Calculated properties

* RhNiLa$_3$ (C2/m): DFT-r2SCAN Ni–Ni nearest-neighbor distance 2.58 Å, minimum La–Ni interatomic distance 2.83 Å, minimum La–Rh interatomic distance 2.84 Å
* ordered CaRh$_2$Sn$_{0.5}$Ge$_{1.5}$ (P-4m2): DFT-r2SCAN bulk modulus K 123 GPa
* AuPt$_2$Ca$_5$ (I4/mcm): DFT-r2SCAN average Bader charge of Ca 1.29 e, average Bader charge of Pt -2.01 e, average Bader charge of Au -2.40 e
* TiCs$_2$SeS$_2$ (Cmcm): r2SCAN+rVV10 minimum Ti–Se interatomic distance 2.37 Å, minimum Ti–S interatomic distance 2.39 Å, minimum Cs–S interatomic distance 3.48 Å
* Ru$_3$S$_8$ (R-3): DFT-r2SCAN intraband plasma frequency 1.89 eV, root mean square (RMS) electron velocity on the Fermi surface 2.19 ×10⁵ m/s, ρ·λ 31.8 ×10⁻¹⁶ Ω m², ω$_p$,min 1.86 eV, maximum plasma frequency 1.95 eV, product of resistivity and electron mean free path along the most favourable axis 30.9 ×10⁻¹⁶ Ω m²
* Ga$_3$Ru$_2$La (Cmcm), 99Ru Mössbauer spectrum: DFT-r2SCAN Ru Mössbauer isomer shift with respect to ruthenium metal -0.42 mm/s, Ru Mössbauer quadrupole coupling constant e²qQ -0.62 mm/s, V$_{zz}$(Ru) -8.06 ×10²¹ V/m², ruthenium electric field gradient (EFG) asymmetry parameter 0.45
* Ga$_2$Mn$_6$N (P4/mmm): DFT-r2SCAN width of the hyperbolic frequency range 0.00 eV, average interband contribution to Im(ε) in the 800–2500 nm range 29
* SnNi$_4$Ca (F-43m): DFT-r2SCAN unscreened intraband plasma energy 3.39 eV, energy of the lowest plasmon mode 10.80 eV, localised surface plasmon Q factor (−ε$_1$/ε$_2$) for 633 nm light 0.29, solar absorptance of an opaque sample 39 %, luminous transmittance of a 10 nm thick film 34 %, average interband contribution to Im(ε) in the 800–2500 nm range 50
* Sn2MoO6 (P321): DFT-HSE06 computed VBM–CBM gap 1.47 eV
* NbKCs$_2$Po$_4$ (I-42m): r2SCAN+rVV10 ΔE(VB1–VB2) 0.00 eV
* AlMnBa$_2$Te$_5$ (Cmc2$_1$): r2SCAN+rVV10 Ba 5d contribution to N(E$_F$) in states per eV per Ba atom 0.056, Mn 3d contribution to N(E$_F$) in states per eV per Mn atom 0.18, Al 3p contribution to N(E$_F$) in states per eV per Al atom 0.013, Te 5s contribution to N(E$_F$) in states per eV per Te atom 0.006, Te 5p contribution to N(E$_F$) in states per eV per Te atom 0.31
* Sr2Mg12Ag7 (P-6): DFT-r2SCAN heat of formation -0.16 eV/atom
* ordered Hf$_{0.5}$Zr$_{1.5}$N (P-3m1): DFT-r2SCAN J$_s$ 0.092 T, electron spin polarisation at ε$_F$ -20 %
* CrLaSeO$_6$ (P-31c): r2SCAN+U hydrostatic pressure coefficient of the energy gap 12.7 meV/GPa, computed volumetric deformation potential of the energy gap -1.95 eV, computed rate of change of the minimum vertical gap with the natural logarithm of volume -1.86 eV, fractional change in magnetic moment per fractional change in volume 0.14, bulk modulus 154 GPa
* Ru$_5$Ta$_4$Sc (P4/mmm): DFT-r2SCAN mean Sc Bader volume 9.9 Å3, mean Ta Bader volume 13.5 Å3, mean Ru Bader volume 19.0 Å3
* RbLiCdTe2 (I-4m2): DFT-r2SCAN bandgap (r2SCAN, SOC not included) 1.99 eV
* PtRhCoHf (Pmmm): DFT-r2SCAN number of electrons in occupied 5d states per Hf atom 3.0, Hf 5d-band center vs. E$_F$ (occupied states) -3.33 eV, number of electrons in occupied 3d states per Co atom 7.7, Co 3d-band center vs. E$_F$ (occupied states) -2.21 eV, number of electrons in occupied 4d states per Rh atom 8.3, Rh 4d-band center vs. E$_F$ (occupied states) -2.76 eV
* Al$_5$Ca (P6/mmm): DFT-r2SCAN heat of formation -0.14 eV/atom
* AuScY$_2$O (P4/mmm): DFT-r2SCAN number of electrons in occupied 2p states per O atom 4.9, O 2p-band center vs. E$_F$ (occupied states) -6.76 eV
* RhSc$_2$Si$_3$ (P6$_3$/mmc): DFT-r2SCAN minimum Rh–Si interatomic distance 2.31 Å, minimum Sc–Si interatomic distance 2.89 Å
* Ho6FeSb2 (P-62m, #189): r2SCAN+rVV10 number of electrons in occupied 5p states per Sb atom 3.8, Sb 5p-band center vs. E$_F$ (occupied states) -3.13 eV
* Y2MnIr4Ga3 (P-4m2, #115): DFT-r2SCAN intraband plasma frequency 2.54 eV, root mean square (RMS) electron velocity on the Fermi surface 3.54 ×10⁵ m/s, ρ·λ 29.3 ×10⁻¹⁶ Ω m², ω$_p$,min 2.54 eV, maximum plasma frequency 2.55 eV, product of resistivity and electron mean free path along the most favourable axis 28.1 ×10⁻¹⁶ Ω m²
* VPdNiSe$_4$ (Imma): DFT-r2SCAN V$_{zz}$(Ni) 0.99 ×10²¹ V/m², nickel electric field gradient (EFG) asymmetry parameter 0.35, magnitude of C$_Q$(Ni) 3.88 MHz, highest NQR transition frequency for Ni 1.98 MHz, V$_{zz}$(V) -3.81 ×10²¹ V/m², vanadium electric field gradient (EFG) asymmetry parameter 0.86
* Nb3V3Pt2 (Pmm2): DFT-r2SCAN intraband plasma frequency 2.66 eV, root mean square (RMS) electron velocity on the Fermi surface 2.37 ×10⁵ m/s, ρ·λ 18.5 ×10⁻¹⁶ Ω m², ω$_p$,min 2.33 eV, maximum plasma frequency 2.96 eV, product of resistivity and electron mean free path along the most favourable axis 16.1 ×10⁻¹⁶ Ω m²